First-principles data

Calculations on Cd substituting for Ga (site 1 of 2) in Cs3GaP2 (space group P21/c) (1 in 8) with DFT-PBEsol (remark: doubtful) yield a substitution energy of 1.27 eV.
With hybrid DFT (HSE06), we obtain for a Ge-on-Ga substitution (site 1 of 3) in monoclinic Al<sub>2</sub>Ga<sub>3</sub>In<sub>3</sub>Sb<sub>8</sub> (space group Cm) (1 of 9 replaced) (remark: doubtful: it includes the strain energy of another functional's geometry) a substitution energy of 1.33 eV.
Calculations on a Pb-on-As substitution in monoclinic As<sub>2</sub>O<sub>3</sub> (space group C2) (1 of 12 replaced) with rVV10 yield a substitution energy of 1.38 eV.
Calculations on a Rh-on-Ni substitution in trirutile-type NiO<sub>6</sub>Ta<sub>2</sub> (1 of 4 replaced) with DFT (r2SCAN) yield a substitution energy of 2.10 eV.
Calculations on a vanadium-on-Nb substitution in tetragonal Mg<sub>4</sub>NbRh<sub>5</sub> (space group P4/mmm) (1 of 4 replaced) with DFT (r2SCAN) yield a substitution energy of 0.06 eV.
With PET-OMat-S (machine-learned potential), we obtain for a Li-on-Mg substitution in cubic AgGaMgPt (space group F-43m) (1 of 8 replaced) a substitution energy of -0.10 eV.
Calculations on a Hg-on-In substitution in monoclinic In<sub>2</sub>S<sub>2</sub>Se (space group C2/c) (1 of 12 replaced) with MACE-MPA-0 (machine-learned potential) yield a substitution energy of 1.48 eV.
Calculations on a Nb-on-vanadium substitution (site 2 of 2) in monoclinic MoSi<sub>8</sub>V<sub>2</sub>W (space group P2/m) (1 of 4 replaced) with PET-OMat-S (machine-learned potential) yield a substitution energy of 0.06 eV.
With DFT-PBEsol, we obtain for an Al-on-B substitution in tetragonal B<sub>2</sub>Ir<sub>5</sub>Sc<sub>2</sub>V (space group P4/mbm) (1 of 8 replaced) (remark: doubtful) a substitution energy of 0.75 eV.
With r²SCAN+SOC, we obtain for a Bi-on-Sn substitution in cubic La<sub>6</sub>NOSn<sub>2</sub> (space group Fm-3m) (1 of 8 replaced) a substitution energy of 0.12 eV.
Calculations on an As-on-Se substitution in trigonal Ba<sub>2</sub>O<sub>2</sub>SeTeZn<sub>2</sub> (space group P3m1) (1 of 4 replaced) with r²SCAN+D3(BJ) yield a substitution energy of 2.40 eV.
With DFT (r2SCAN), we obtain for a Cd-on-In substitution in orthorhombic Ba<sub>5</sub>InPt<sub>2</sub> (space group Fmmm) (1 of 4 replaced) a substitution energy of 0.64 eV.